Calculated properties

4H-SiC(000$\bar{1}$) with an adlayer of H, reaction NH2(g) + H* → NH3(g) (abstraction by a radical) at a surface C atom, slab area 0.98 nm² per cell | r²SCAN+rVV10 | zero-point correction to the activation barrier (from the adsorbed state): -0.06 eV | zero-point correction to the transition-state energy (relative to the separated reactants): -0.03 eV | zero-point correction to the adsorption energy before reaction: 0.03 eV | zero-point correction to the reaction energy (from the separated reactants to the separated products): 0.12 eV